Within SevenNet-0+D3(BJ) (machine-learned potential), monoclinic BaSrTi2O6 (BST50) (Cm) (-1.5% uniaxial deformation along [010]) is found to have an elastic strain energy of 1.843 meV atom⁻¹ and a uniaxial normal stress (compression negative) of -3.094 GPa.
Within DFT-r2SCAN, a 2D slab of VSe2 (vanadium diselenide) (uniaxial strain εxx = +1%, x ∥ shortest lattice vector) (remark: not the ground state; doubtful) is found to have a mean density of states in a window of roughly ±0.2 eV centred on EF of 0.405 states/eV per atom, a spin polarisation of the electronic states near the Fermi level of 24.13 % and a largest atomic spin magnetic moment of 1.074 Bohr magnetons.
Within DFT-PBE, rhombohedral Ag6SiMoO8 (R3) (biaxially strained by +0.75% in the (10-10) plane) is found to have a me* of 0.59 m_0.
Within DFT-PBE, tetragonal SnGeSeTe (P4mm) is found to have a theoretical band gap of 0.24 eV.